| Compound | Space group | Case | Method | Remark | Result |
|---|---|---|---|---|---|
| baddeleyite (ZrO2) | - | - | LAK | doubtful | directionally averaged hole effective mass (harmonic mean) 2.569 m_e |
| CHN5O3 | Cc | - | rVV10 | doubtful | directionally averaged hole effective mass (harmonic mean) 4.348 m_e |
| PtPdIr6Si4 | Pm | - | PET-OMat-S (machine-learned potential) | - | ΔE_f -0.50 eV atom⁻¹ |
| corundum-type In2O3 | #167 | +0.75% shear strain between [0001] and [1-100] | GLLB-SC | doubtful | directionally averaged hole effective mass (harmonic mean) 1.523 m_e |
| zinc-blende SiGe | - | +2% uniaxial strain along [001] | LDA | - | average electron effective mass 0.26 m_e |
| Rh2Ta | #65 | +1.5% biaxial strain in the (100) plane, other dimensions held | PBEsol | - | N(E) within ~0.2 eV of E_F 0.526 states/eV per atom; E(ε) − E(0) 11.68 meV/atom; half-trace of the in-plane stress tensor (compression negative) 8.450 GPa |
| ScYSe | #129 | -1.6% biaxial strain in the (001) plane | MACE-MPA-0 (machine-learned potential) | - | E(ε) − E(0) 5.696 meV/atom; half-trace of the in-plane stress tensor (compression negative) -2.634 GPa |
| CO2-III | #64 | - | PBEsol+D3 | - | calculated band gap 6.56 eV |
| VCoPb2O6 | #225 | on the lattice of Pb2CoNbO6 | PBEsol | doubtful: the cells may be in different spin or electronic states, so their differences needn't come from the stated change | magnetization M 0.25 μ_B/atom |
| AlGaCdSe3Te | #1 | - | PBEsol | - | ΔE_f -0.59 eV atom⁻¹ |
| H2V2O5 | #12 | -1.2% biaxial strain in the (001) plane | PBEsol | - | N(E) within ~0.2 eV of E_F 0.299 states/eV per atom; spin polarization near E_F 79.39 %; max. atomic spin moment m_s 0.967 μB; E(ε) − E(0) 2.828 meV/atom; half-trace of the in-plane stress tensor (compression negative) -3.558 GPa |
| Sr2La2CuAgO8 | Amm2 | - | PBEsol | - | average volume per atom 13.6 Å³ per atom |
| Ga2Mg2S2Se3 | #164 | - | r2SCAN+rVV10 | - | calculated lowest direct bandgap 1.165 eV |
| Al5AsSe4 | Immm | - | r2SCAN | - | N(E) within ~0.2 eV of E_F 0.305 states/eV per atom |
| Sn2AgAuCu | #156 | - | RPA@r2SCAN | doubtful: it includes the strain energy of another functional's geometry | ΔE_f 0.10 eV atom⁻¹ |
| HgZnCd4S6 | #1 | - | PBEsol | - | average electron effective mass 0.10 m_e |
| ZrZnO3 | #62 | - | B3PW91 | - | calculated band gap 5.16 eV |
| Al5AgW2Nb | #5 | -1% biaxial strain in the (100) plane | PBEsol+DMFT | - | largest local d moment surviving at long times in the paramagnet 0.136 μB; maximum short-time (τ = 0) d-shell moment 1.742 μB; effective mass enhancement 1.038 |
| RhMnHfGe | #216 | - | r2SCAN | - | directionally averaged hole effective mass (harmonic mean) 0.252 m_e; G_Hill 95.36 GPa; polycrystalline Young's modulus (Hill) 247.9 GPa; elastic stiffness coefficient c11 342.5 GPa; elastic stiffness coefficient c12 138.7 GPa |
| Cd4SSeTe2 | #121 | - | PET-MAD-S 1.6 (machine-learned potential) | - | elastic stiffness coefficient c44 19.03 GPa; ν_H 0.361; polycrystalline longitudinal sound velocity 3.370 km s⁻¹; S-wave velocity of the polycrystalline material 1.569 km s⁻¹; Θ_D (elastic) 167.5 K |
| AlGaHf6 | #187 | - | MACE-MPA-0 (machine-learned potential) | - | average volume per atom 20.2 Å³ per atom |
| VZrSnTe6 | #8 | - | r2SCAN+rVV10 | - | N(E) within ~0.2 eV of E_F 0.601 states/eV per atom; spin polarization near E_F 33.25 %; max. atomic spin moment m_s 1.932 μB |
| In2TaZr3C2 | #156 | - | vdW-DF3-opt1 | - | ΔE_f -0.71 eV atom⁻¹ |
| CoNbHfSi2 | #12 | +1.5% biaxial strain in the (010) plane | r2SCAN | - | longest Si–X distance (X = first-shell neighbor) 2.815 Å; perpendicular strain ε_⊥ along the (010) normal -1.482 % |
| C4H5N3O2 | #1 | - | PBEsol+D3(BJ) | - | directionally averaged hole effective mass (harmonic mean) 1.615 m_e |
| Ga2YSb | #123 | - | SevenNet-l3i5 (machine-learned potential) | - | lowest optical-branch frequency at the BZ center (negative for an imaginary mode) 46.20 1/cm |
| Hg3SnS4 | #215 | - | BLYP | - | elastic stiffness coefficient c44 5.92 GPa; ν_H 0.420; polycrystalline longitudinal sound velocity 2.825 km s⁻¹; S-wave velocity of the polycrystalline material 1.047 km s⁻¹; Θ_D (elastic) 113.0 K |
| VTi3Si2N2 | #164 | - | PBEsol | - | N(E) within ~0.4 eV of E_F 0.491 states/eV per atom |
| ZrCu3S4 | P-43m | -1.5% biaxial strain in the (001) plane | PET-MAD-S 1.6 (machine-learned potential) | - | average volume per atom 20.8 Å³ per atom |
| SnTe | #221 | - | r2SCAN | - | N(E) within ~0.2 eV of E_F 0.657 states/eV per atom; average Fermi velocity 7.451 10⁵ m/s |
| Mo2V3Al2 | #166 | - | MACE-MPA-0 (machine-learned potential) | - | ΔE_f -0.14 eV atom⁻¹ |
| Ge3SnSeTe3 | R3m | - | HSE06 | - | average electron effective mass 0.21 m_e |